DFT results

MS-PBEl predicts that MoWTaAs3 (#146) (remark: doubtful: it includes the strain energy of another functional's geometry) has a formation energy of -0.22 eV/atom.
MACE-MPA-0+D3(BJ) (machine-learned potential) gives SnCd2GeP4 (#82) a formation energy of -0.07 eV/atom.
MACE-MPA-0 (machine-learned potential) predicts that AgScSSe (#8) has a formation energy of -1.15 eV/atom.
PET-OMAD-S (machine-learned potential) predicts that RuBe2H6 (#225) has a formation energy of -0.01 eV/atom.
r²SCAN gives Ni4Ir2NbTa5 (#139) a formation energy of -0.28 eV/atom.
PBEsol predicts that Mo3V (#225) has a formation energy of -0.10 eV/atom.
PBEsol gives Zn2Ba3As4 (#12) a formation energy of -0.88 eV/atom.
PBEsol predicts that In3Ni2ZnMg3 (#189) has a formation energy of -0.09 eV/atom.
AM05 predicts that Ga2PAs (#166) (remark: doubtful: it includes the strain energy of another functional's geometry) has a formation energy of -0.22 eV/atom.
r²SCAN gives Ge2SSe3 (#6) (remark: doubtful: it includes the strain energy of another functional's geometry) a formation energy of -0.17 eV/atom.
MACE-MPA-0 (machine-learned potential) predicts that rhombohedral AlBiO3 (#161) has a formation energy of -2.23 eV/atom.
HSE06 predicts that YLaMg (#107) has a formation energy of -0.09 eV/atom.
Measurements on Ti2Ca3O7 (Cmc21) find a formation enthalpy of -3950.5 kJ/mol (298 K). PBEsol predicts that Ti2Ca3O7 (#139) has a formation energy of -3.20 eV/atom.
MS0 predicts that CuSc2Si2 (#127) has a formation energy of -0.60 eV/atom.
LDA predicts that InRb2CsBr4 (#10) has a formation energy of -1.93 eV/atom.
PBEsol predicts that Ir10CrTa (#12) has a formation energy of -0.26 eV/atom.
RPA@r2SCAN gives IrPbKH6 (#156) a formation energy of -0.09 eV/atom.
r2SCAN+rVV10 predicts that MoTi4 (#87) has a formation energy of -0.03 eV/atom.
PBEsol gives Al5Rh3Ir2 (#123) a formation energy of -1.03 eV/atom.
r²SCAN gives MgSiN2 (Cm) a formation energy of -1.22 eV/atom.
SevenNet-l3i5 (machine-learned potential) predicts that InAl4P5 (Cm) has a formation energy of -0.56 eV/atom.
vdW-DF-cx gives Zn2PdCa2 (#71) a formation energy of -0.47 eV/atom.
r²SCAN gives Al2PtBa (#160) a formation energy of -0.79 eV/atom.
HSE06 predicts that ZnAsS (#31) (remark: doubtful: it includes the strain energy of another functional's geometry) has a formation energy of -0.20 eV/atom.